At the r2SCAN+U level, CuO3Rh in Cmmm, orthorhombic shows an average interband ε₂ between 800 and 2500 nm of 12.
According to DFT (r2SCAN), AgBaSScSe2 in Cmcm, orthorhombic has an average Bader volume of Ag of 19.0 Å³, an average Bader volume of Ba of 26.3 Å³, an average Bader volume of Sc of 11.2 Å³, an average Bader volume of Se of 32.4 Å³ and an average Bader volume of S of 25.7 Å³.